| compound | symmetry | case | theory | result |
|---|---|---|---|---|
| GaHg2CuTe3S | Cm, monoclinic | - | r2SCAN+SOC | formation energy per atom -0.3 eV per atom |
| In2Al2NP3 | C2 | on the lattice of Ga2Al2NP3 | DD-RSH-CAM | computed energy band gap 1.4 eV |
| Cd2ZnBeSe4 | P-42m, tetragonal | - | DFT-PBEsol | formation energy per atom -0.6 eV per atom |
| CuCs5SbAs | R3m, rhombohedral | - | DFT-HSE06 | computed energy band gap 1.4 eV |